Computed values

| Compound | Space group | Case | Functional | Remark | Result |
|---|---|---|---|---|---|
| WAlO4 | Cmmm | +0.75% uniaxial strain along [010] | r2SCAN-L | - | average DOS within approximately ±0.2 eV of the Fermi level 0.176 states/eV per atom |
| Zr3TiV2Ge4 | Amm2 | - | HSE06 | - | average DOS within approximately ±0.2 eV of the Fermi level 0.377 states/eV per atom |
| AuAg2SnBi | P3m1 | on the lattice of AuIn2SnBi | PBEsol | - | average DOS within approximately ±0.2 eV of the Fermi level 0.533 states/eV per atom |
| InBi (indium bismuthide) | P4/nmm | +2.4% biaxial strain in the (110) plane, other dimensions held | LDA | doubtful: the k-mesh, or the interpolation on it, may be too coarse | average DOS within approximately ±0.2 eV of the Fermi level 0.262 states/eV per atom; avg. Fermi velocity vF 6.372 10⁵ m/s |
| HfZrTaS6 | P3m1 | at 2 GPa | HSE06+D3(BJ) | - | average DOS within approximately ±0.2 eV of the Fermi level 0.203 states/eV per atom |
| TiRuRhTl | F-43m | - | MS1 | - | average DOS within approximately ±0.2 eV of the Fermi level 0.185 states/eV per atom; avg. Fermi velocity vF 2.947 10⁵ m/s |
| Ir3Ni2 | I4/mmm | on the lattice of Ir3Rh2 | MS-B86bl | - | average DOS within approximately ±0.2 eV of the Fermi level 1.397 states/eV per atom |
| Sn4GeSiC2 | Pm | - | PBEsol | - | average DOS within approximately ±0.2 eV of the Fermi level 0.227 states/eV per atom |